## BaSi2 (space group #212), (111) in-plane biaxial strain of +2%
DFT-PBEsol results
ΔE vs. the undeformed cell: 7.724 meV atom⁻¹
half-trace of the in-plane stress tensor (compression negative): 2.460 GPa

## B2S3 (space group #36), +0.5% strain applied along the [100] axis
DFT-r2SCAN results
ΔE vs. the undeformed cell: 0.192 meV atom⁻¹
uniaxial stress σ (positive in tension): 0.845 GPa

## CdAl4P4Te (space group #160), +2% strain applied along the [11-20] axis
DFT-PBEsol results
ΔE vs. the undeformed cell: 2.717 meV atom⁻¹
uniaxial stress σ (positive in tension): 1.911 GPa

## Hg6ZnS2Se5 (space group R3m), +2.25% shear strain between [0001] and [1-100]
DFT-PBEsol results
ΔE vs. the undeformed cell: 0.584 meV atom⁻¹
stress in shear: 0.309 GPa

## Cu2SiO3 (space group Cmc21), -1.6% biaxial strain in the (100) plane
r²SCAN+D3(BJ) results
ΔE vs. the undeformed cell: 2.943 meV atom⁻¹
half-trace of the in-plane stress tensor (compression negative): -2.027 GPa

## CsRbAgSb (space group Ama2), -1.5% biaxial strain in the (001) plane
PET-OMAD-S (machine-learned potential) results
ΔE vs. the undeformed cell: 2.065 meV atom⁻¹
half-trace of the in-plane stress tensor (compression negative): -0.590 GPa

## Mg3AlGaSe6 (space group #160), under uniaxial strain of +3% in the [1-100] direction, other dimensions fixed
PET-OMAD-S+D3(BJ) (machine-learned potential) results
ΔE vs. the undeformed cell: 4.615 meV atom⁻¹
uniaxial stress σ (positive in tension): 2.087 GPa

## GeSi2 (space group P-3m1), +3% biaxial strain in the (0001) plane
DFT-r2SCAN results
ΔE vs. the undeformed cell: 23.73 meV atom⁻¹
half-trace of the in-plane stress tensor (compression negative): 5.820 GPa

## ordered Ga0.75Al0.25N (space group #38), +1.5% strain applied along the [001] axis
DFT-PBEsol results
ΔE vs. the undeformed cell: 1.314 meV atom⁻¹
uniaxial stress σ (positive in tension): 2.622 GPa

## AlGaTe3 (space group #9), (100) in-plane biaxial strain of -1%
DFT-r2SCAN results
ΔE vs. the undeformed cell: 1.292 meV atom⁻¹
half-trace of the in-plane stress tensor (compression negative): -0.656 GPa

## Mg3Cd3Se2Te4 (space group #156), (0001) in-plane biaxial strain of +1%
DFT-PBEsol results
ΔE vs. the undeformed cell: 1.331 meV atom⁻¹
half-trace of the in-plane stress tensor (compression negative): 0.676 GPa

## Mg3HgS4 (space group P-43m), -0.75% uniaxial strain along [001]
MS0 results
ΔE vs. the undeformed cell: 0.152 meV atom⁻¹
uniaxial stress σ (positive in tension): -0.249 GPa